Compound	Symmetry	Method	Formation energy [eV atom⁻¹]
SrBiAsO6	P312, trigonal	r2SCAN+D3(BJ)	-1.73